Simulation summary

BiInO3 (Pna21) / DFT (r2SCAN) / formation energy: -1.5 eV per atom
tetragonal TiGaAl2 (#139) / DFT (r2SCAN) / formation energy: -0.4 eV per atom
tetragonal Mg3Ag4 (#139) / DFT (r2SCAN) / formation energy: -0.2 eV per atom
monoclinic InSbS4 (#10) / HSEsol / formation energy: -0.3 eV per atom
cubic LiInCr4S8 (#216) / DFT (r2SCAN) / formation energy: -1.1 eV per atom
monoclinic Hf3CuSi3 (#12) / DFT (r2SCAN) / formation energy: -0.8 eV per atom
orthorhombic Ca2Ru3Ir2B4 (#69) / DFT (r2SCAN) / formation energy: -0.5 eV per atom
Sc8As4Se3 (C2/m) / DFT (r2SCAN) / formation energy: -1.6 eV per atom
Ca2ScNbO6 (P21/c) / hybrid DFT (HSE06) / formation energy: -3.2 eV per atom
monoclinic chromium(III) tetraphosphate (#14) / r²SCAN+U / formation energy: -2.4 eV per atom
monoclinic potassium tetratitanate (#12) / hybrid DFT (HSE06) / formation energy: -3.0 eV per atom
NbSi (Pnma) / DFT (r2SCAN) / formation energy: -0.6 eV per atom